With r²SCAN, we obtain for Be2Nb3 (P4/mbm) a small-sphere absorption in water over the 400–700 nm range of 14 μm²/μm³ and a small-sphere absorption in water over the 700–1350 nm range of 5.0 μm²/μm³.
With r²SCAN, we obtain for InCdLa2 (Fm-3m) a small-sphere absorption in water over the 400–700 nm range of 19 μm²/μm³ and a small-sphere absorption in water over the 700–1350 nm range of 5.1 μm²/μm³.
Calculations on Zn4Ir (C2/c) with r²SCAN yield a small-sphere absorption in water over the 400–700 nm range of 15 μm²/μm³ and a small-sphere absorption in water over the 700–1350 nm range of 4.6 μm²/μm³.
Calculations on Ni2Mg3La (C2/m) with r²SCAN yield a small-sphere absorption in water over the 400–700 nm range of 17 μm²/μm³ and a small-sphere absorption in water over the 700–1350 nm range of 5.3 μm²/μm³.
With r²SCAN, we obtain for Ti8CN7 (Fm-3m) a small-sphere absorption in water over the 400–700 nm range of 37 μm²/μm³ and a small-sphere absorption in water over the 700–1350 nm range of 2.3 μm²/μm³.
With r²SCAN, we obtain for RhCo3 (Pm-3m) a small-sphere absorption in water over the 400–700 nm range of 12 μm²/μm³ and a small-sphere absorption in water over the 700–1350 nm range of 4.0 μm²/μm³.
Calculations on SnTi2 (Cmcm) with r²SCAN yield a small-sphere absorption in water over the 400–700 nm range of 14 μm²/μm³ and a small-sphere absorption in water over the 700–1350 nm range of 4.5 μm²/μm³.
Calculations on BiAg2Te3 (Cmcm) with r2SCAN+rVV10 yield a small-sphere absorption in water over the 400–700 nm range of 18 μm²/μm³ and a small-sphere absorption in water over the 700–1350 nm range of 5.8 μm²/μm³.
With r²SCAN, we obtain for Fe4TaTi (F-43m) a small-sphere absorption in water over the 400–700 nm range of 11 μm²/μm³ and a small-sphere absorption in water over the 700–1350 nm range of 3.4 μm²/μm³.
With r²SCAN, we obtain for Zn6CuRh5 (Immm) a small-sphere absorption in water over the 400–700 nm range of 19 μm²/μm³ and a small-sphere absorption in water over the 700–1350 nm range of 6.5 μm²/μm³.
With r²SCAN, we obtain for Sr2Cu4InGa3 (P-4m2) a small-sphere absorption in water over the 400–700 nm range of 29 μm²/μm³ and a small-sphere absorption in water over the 700–1350 nm range of 4.3 μm²/μm³.
Calculations on Zn9Ni3Hf (C2/m) with r²SCAN yield a small-sphere absorption in water over the 400–700 nm range of 17 μm²/μm³ and a small-sphere absorption in water over the 700–1350 nm range of 4.8 μm²/μm³.
With r²SCAN, we obtain for Ga4AgNi5 (P4/mmm) a small-sphere absorption in water over the 400–700 nm range of 26 μm²/μm³ and a small-sphere absorption in water over the 700–1350 nm range of 6.1 μm²/μm³.
With r²SCAN, we obtain for Au2MgY2 (P4/mbm) a small-sphere absorption in water over the 400–700 nm range of 28 μm²/μm³ and a small-sphere absorption in water over the 700–1350 nm range of 5.1 μm²/μm³.
Calculations on Ni3Y2Si (P63/mmc) with r²SCAN yield a small-sphere absorption in water over the 400–700 nm range of 14 μm²/μm³ and a small-sphere absorption in water over the 700–1350 nm range of 4.8 μm²/μm³.
Calculations on Al5Ag5SrBa (Amm2) with r²SCAN yield a small-sphere absorption in water over the 400–700 nm range of 15 μm²/μm³ and a small-sphere absorption in water over the 700–1350 nm range of 5.2 μm²/μm³.